Calculated properties

| Compound | Symmetry | Case | Functional | Result | measured |
|---|---|---|---|---|---|
| La2Pd2Ga | Immm, orthorhombic | - | DFT-r2SCAN | bulk modulus 83 GPa | - |
| L12 TiAl3 | Pm-3m | - | DFT-PBEsol | density 3.47 g/cm³; energy above competing phases 35 meV/atom; states at Fermi level 0.59 per eV per atom | TiAl3 (I4/mmm): density = 3.36 g/cm³ |
| CaCo2O4 | Pnma | (111) surface, no spin | DFT-r2SCAN | surface energy 2.12 J/m² | - |
| Cs10As2S8BrCl3(001) surface | Cm, monoclinic | - | DFT-r2SCAN | surface energy 0.18 J/m² | - |
| Ni3B(031) surface | Pnma, orthorhombic | non-spin-polarized | DFT (LDA) | work function 5.46 eV | - |
| Sc5Ir4Ge10 | P4/mbm | (110) surface | the study of adsorption in BEEF-vdW (on RPBE's structures) | spread of the adsorption energy of H over BEEF-vdW's ensemble 0.08 eV; spread of the adsorption energy of CO over BEEF-vdW's ensemble 0.18 eV; spread of the adsorption energy of H less that of CO over BEEF-vdW's ensemble 0.16 eV | - |
| Al2TeSe2 | I41md, tetragonal | - | DFT-r2SCAN | theoretical band gap 2.93 eV | - |
| Nb3Mo7(11-1) surface | C2/m, monoclinic | - | r²SCAN+rVV10 | surface energy 3.55 J/m² | - |
| Ba4Hf3O10(001) surface | I4/mmm, tetragonal | - | the study of adsorption in HSE06+D4 (starting from r²SCAN's structures) | adsorption energy of F by HSE06+D4 0.916 eV | - |
| CaNi3RhC | P6/mmm, hexagonal | - | r²SCAN+rVV10 | formation energy -0.14 eV per atom | - |
| CaTh31 | Pm-3m | - | DFT-PBEsol | shear modulus 43 GPa; Young's modulus 104 GPa | - |
| TaW5 | Cmmm, orthorhombic | - | DFT-r2SCAN | density 18.75 g/cm³; energy above competing phases -6 meV/atom; states at Fermi level 0.34 per eV per atom | - |
| Sc2SiSe | R-3m, rhombohedral | neutral Se vacancy | r²SCAN+rVV10 | change of the net moment by a vacancy 1.05 μB | - |
| CdIn4As4Se | Pmn21 | - | DFT-r2SCAN | formation energy -0.46 eV per atom | - |
| AgBiOTe | P4/nmm, tetragonal | - | r²SCAN+rVV10 | formation energy -0.66 eV per atom | - |
| Hf3SiN2 | P63/mmc | - | DFT-r2SCAN | density 11.99 g/cm³; energy above competing phases 149 meV/atom; cohesive energy 6.97 eV/atom; states at Fermi level 0.27 per eV per atom | - |
| ScGe2(151) surface | Cmcm, orthorhombic | - | DFT-r2SCAN | work function 3.65 eV | - |
| ScAlCO | R-3m, rhombohedral | - | r²SCAN+rVV10 | formation energy -1.95 eV per atom | - |
| Cs4IrO4 | C2/m | - | DFT-HSE06 | theoretical band gap 2.29 eV | - |
| SrTiSi2O7 | P21/c, monoclinic | - | r²SCAN+rVV10 | magnetic moment 0.00 μB per atom | - |
| Ga8SiO14 | Pmc21 | - | DFT-r2SCAN | formation energy -2.12 eV per atom | - |
| ScTi | Pbcm, orthorhombic | - | r²SCAN+rVV10 | magnetic moment 0.00 μB per atom | - |
| Ti6CN | P-31c, trigonal | dilute Ag solute | DFT-PBEsol | heat of solution of Ag on Ti's site 1.90 eV; heat of solution of Ag on Ti's site at saturation 2.12 eV; change of volume by one atom of Ag on Ti's site -0.6 Å³ | - |
| W23ReN48 | C222, orthorhombic | - | DFT-r2SCAN | magnetic moment 0.00 μB per atom | - |